Calculated properties

| Crystal | Symmetry | System | observed | Functional | Remark | Result |
|---|---|---|---|---|---|---|
| BiHf2 | I4/mmm | - | - | r²SCAN+rVV10 | - | heat of formation -0.16 eV per atom |
| CsPd2Rh2O8 | P21/m | - | - | r2SCAN | the magnetic order is undecided | magnetization M 0.08 μ_B/atom |
| Pd3AsP3Se2(100) surface | Pbcn | - | - | r2SCAN | - | r2SCAN-calculated hydrogen adsorption energy ΔE_H -0.62 eV |
| γ-YPS | P21/c | - | bulk modulus 112 GPa (γ, ceramic) | r2SCAN | - | bulk elastic modulus 143 GPa |
| Al8Hg6PbTe20 | C2 | - | - | r²SCAN+rVV10 | - | volume per atom 33.5 Å³ per atom |
| Ag3SbO4 | P4122 | - | - | HSE06 | - | computed min. direct gap 1.45 eV |
| YNb3O6 | P-62m | - | - | r2SCAN | - | volume per atom 12.8 Å³ per atom |
| Sr5O4 | R-3m | - | - | r²SCAN+rVV10 | - | heat of formation -2.63 eV per atom |
| Ni2NbTa3 | Cmmm | - | - | r²SCAN, from the Fermi surface | - | average Drude plasma frequency 3.55 eV |
| Co2CaSi2 | Pnma | - | - | r²SCAN, from the Fermi surface | - | average Drude plasma frequency 2.71 eV |
| NbO5As | Pnma | - | - | r2SCAN | - | optical dielectric constant calculated with r2SCAN 3.91 |
| CsRb2VSe3S | Cmc21 | - | - | r²SCAN+rVV10 | - | magnetization M 0.00 μ_B/atom |
| chalcopyrite BeGeP2 | - | - | - | r²SCAN+rVV10 | - | volume per atom 17.4 Å³ per atom |
| Ti6BiLa5Sb6O36 | C2 | - | - | HSE06 | - | mass per unit volume 5.71 g/cm3; energy above the convex hull of competing phases 4 meV per atom |
| AlNi2NaO6(001) surface | P2/m | spin polarisation off | - | r²SCAN+U+rVV10 | may be polar | surface energy γ 0.49 J m-2 |
| HfNi4P4 | P4/mmm | - | - | r2SCAN | - | mass per unit volume 7.12 g/cm3; energy above the convex hull of competing phases 102 meV per atom; cohesive energy E_c 4.92 eV per atom; density of states at the Fermi energy 0.46 per eV per atom |